When a freestanding (111)-oriented Hf$_{0.5}$Zr$_{0.5}$O$_{2}$ thin film 5 cation layers thick, cut from the ferroelectric orthorhombic Pca2_1 phase (polar axis along c, alternating Hf and Zr planes, 1 H$_{2}$O adsorbed per 45 Å² surface cell on each side) is calculated with LDA on r2SCAN+rVV10 geometries (remark: the same calculation in r2SCAN+rVV10 missed its lab check; includes the effect of the field from its faces' net charge), the energy change from the bare film (per H2O taken up, negative if favorable) is -2.011 eV. When a freestanding (011)-oriented ZrO$_{2}$ thin film 8 cation layers thick, cut from the ferroelectric orthorhombic Pca2_1 phase (polar c axis, 38 Å² surface cell with 4 H$_{2}$O adsorbed per face and 1 H⁺ moved from the P+ face to the P− face) is calculated with r2SCAN on r2SCAN+rVV10 geometries (remark: not checked against measurements; rough, as the bare film leaves this phase), the energy change from the bare film (per cell, taking up H2O, negative if favorable) is -8.193 eV. We ran PBEsol on r2SCAN+rVV10 geometries on a freestanding (011)-oriented HfO$_{2}$ thin film 8 cation layers thick, cut from the ferroelectric orthorhombic Pca2_1 phase (c-axis polarization, per 37 Å² cell: 2 extra OH⁻ on the positive side, 2 extra H⁺ on the negative side) (remark: not checked against measurements; includes the effect of the field from its faces' net charge; it may have no barrier to the lower form; rough, as the bare film leaves this phase; only metastable) and found that its energy change from the bare film (per pair of charges put on the faces, taking up H2O, negative if favorable) is -0.741 eV. When an unsupported (0001) nanosheet of 3 cation layers taken from the wurtzite polymorph of ZnO (P6_3mc) (2×2 slab, positive and negative faces covered with OH⁻ and H⁺, respectively, at 2 per 36 Å² each) is calculated with one-shot HSE06 on r2SCAN+rVV10 orbitals and geometries (remark: not checked against measurements; rough, as the bare film leaves this phase), the energy change from the bare film (per pair of charges put on the faces, taking up H2O, negative if favorable) is -1.058 eV.